{"formula": "InGaZnO4 (amorphous, quench rate = 3 K/ps)", "case": "Ga atom (with a share of the trapped electrons; neighbours O at 1.88, 1.94 and 1.97 Å; nearest metal Zn at 2.44 Å; 1.76 Å from the defect) at an O vacancy (charge 0; the missing O was bonded to 1 In, 1 Ga and 2 Zn; nearest metals Zn at 1.7 Å, Ga at 1.8 Å, Zn at 2.3 Å, In at 2.4 Å and Zn at 2.9 Å)", "xc": "DFT-r2SCAN", "remark": "not checked against measurements; a learned potential made the glass; with the core hole its sign may differ", "initial-state chemical shift of the Ga 1s binding energy from its mean in the defect-free film [eV]": 0.38, "change in the atom's initial-state Ga 1s binding energy on introducing the defect [eV]": 0.21}
{"formula": "gas-phase dissociation BMe2(AsH3)⁺ → BMe2⁺ + AsH3", "xc": "ωB97M-V//ωB97X-D3(BJ)", "remark": "not checked against measurements", "dissociation energy (T = 0 K) [eV]": 1.04}